First-principles data

rhombohedral I$_3$InSn (space group R$\bar{3}$, rhombohedral) by hybrid DFT (HSE06) -> E$_{form}$ -0.59 eV/atom
monoclinic Bi$_2$O$_4$Sr (space group C2/m, monoclinic) by r²SCAN+rVV10 (remark: doubtful: it includes the strain energy of another functional's geometry) -> E$_{form}$ -1.93 eV/atom